Calculated properties

Crystal; Symmetry; Method; Remark; Excess enthalpy over a mechanical mixture of P63/m V₃S₄ and P63/m Fe₃S₄ [meV atom⁻¹]
VFe₅S₈; Pm; PBEsol; doubtful: the cell and its end members may not have kept one structure; -29.84